Simulation summary

Task: estimate the SOGGA result for Ti3Si2 (No. 127).
Answer: electronic DOS in a window of about ±0.4 eV centered on the Fermi energy 0.769 states/eV per atom